formula, case, method, remark, vacuum work function [eV]
NbS7SeW3, nanosheet, SCAN, doubtful, 5.81
TaS2, sheet, DFT-LDA, -, 5.27
ZnIn2Se4 (zinc indium selenide), "nanosheet, cell parameters taken from ZnIn2S4", GGA-PBEsol, doubtful, 6.08
GeSeTe, "sheet, +1% biaxial strain in its plane", MS2, doubtful, 5.25
NbTe4W, "nanosheet, uniaxial strain of +2% in the sheet plane, transverse to the shortest primitive vector, no Poisson relaxation", WC, -, 5.04
SSeTa, nanosheet, r2SCAN meta-GGA, doubtful, 5.86
HfS2Te2Zr, "nanosheet, uniaxial strain of +1.5% in the sheet plane, transverse to the shortest primitive vector, no Poisson relaxation", GGA-PBEsol, -, 5.07
CoI2 (cobalt diiodide), nanosheet, DFT-LDA, doubtful, 4.56
MoS2Se2Ta, nanosheet, DFT-LDA, doubtful, 6.07
S2Se2TaW, nanosheet, MVS, doubtful, 6.00
AgGa2S5Sb, nanosheet, MS2, doubtful, 3.81
NbSnSe4, "sheet, +3% biaxial strain in its plane", r2SCAN+SOC, -, 5.68